TiMoN (I-4m2) (under +0.8% of biaxial strain in the (001) plane) was studied in WC, where its N(E) within ~0.4 eV of E_F equals 0.637 states/eV per atom.